CsTh6Al7Ge2Si9 [P-6m2] / BEEF-vdW / net spin moment: 0.0 μB per atom
Zn6Ni23FeO30 (zinc nickel iron oxide) [Cm] / r2SCAN+U / net spin moment: 0.1 μB per atom
Sc-Ru-Ga compound Sc2RuGa [Fm-3m] / r2SCAN / net spin moment: 0.0 μB per atom
Ge2As2O7 [P-1] / r2SCAN / net spin moment: 0.0 μB per atom
Al26O38(O2) [C2/m] / r2SCAN / net spin moment: 0.0 μB per atom
CaInSn2N2 (calcium indium tin nitride) [P-3m1] / r2SCAN+rVV10 / net spin moment: 0.0 μB per atom
Pd37Se30 (palladium selenide) [Pm-3m] / r2SCAN / net spin moment: 0.0 μB per atom
Ni11Fe2O14 [P-1] / HSE06 / net spin moment: 0.3 μB per atom
CaTh4(AsO4)6 [C2] / r2SCAN / net spin moment: 0.0 μB per atom
SnVO4 (tin vanadium oxide) [C2/c] / r2SCAN / net spin moment: 0.0 μB per atom
CaIn2P2 (calcium indium phosphide) [P-6m2] / HSE06+D3 / net spin moment: 0.0 μB per atom
Hf2GeTeS4 [P3m1] / HSE06 / net spin moment: 0.0 μB per atom
CaCu2SiSe4 [I-42m] / r2SCAN+rVV10 / net spin moment: 0.0 μB per atom
ThMnSi (thorium manganese silicide) [P4/nmm] / r2SCAN / net spin moment: 0.0 μB per atom
kappa-Ga2O3 [Pna21] / r2SCAN / net spin moment: 0.0 μB per atom
TiV2Tc2Ru [Cmmm] / r2SCAN / net spin moment: 0.0 μB per atom